PBEsol+SOC run on Ir2CoNiCu2Al6 (I4mm) (remark: doubtful: it includes the strain energy of another functional's geometry) finished: mixing energy relative to IrCoCuAl₃ and IrNiCuAl₃ in the P4mm structure = 1.120 meV/atom